{"compound": "m-HfO₂ (1̄11) slab in vacuum (P21/c, 5 cation layers)", "system": "in-plane lattice relaxed, with areas as cut, bare", "method": "one-shot HSE06 on r2SCAN+rVV10 orbitals and geometries", "remark": "not checked against measurements; the k-mesh can miss a band edge", "χ (bulk CBM, two-surface average) [eV]": 2.26}
{"compound": "m-Hf₀.₅Zr₀.₅O₂ (100) slab in vacuum (P21/c, 6 cation layers)", "system": "Hf and Zr in alternate planes, 1×2 cell, bare", "method": "r2SCAN+rVV10", "remark": "not checked against measurements; the k-mesh can miss a band edge", "χ (bulk CBM, two-surface average) [eV]": 3.56}
{"compound": "a free-standing (110) film of 8 cation layers cut from monoclinic (P21/c) ZrO2", "system": "with 3 HCl taken up on each face per 39 Å² cell", "method": "one-shot HSE06 on r2SCAN+rVV10 orbitals and geometries", "remark": "not checked against measurements; sensitive to the arrangement of H; the k-mesh can miss a band edge", "χ (bulk CBM, two-surface average) [eV]": 4.26}